Computed values

monoclinic intermetallic La3Ni2In4 in #12 was studied in r2SCAN meta-GGA, where its ε2 at 3 eV excluding the intraband (Drude) term equals 12 and its ε2 at 5 eV excluding the intraband (Drude) term equals 6.8.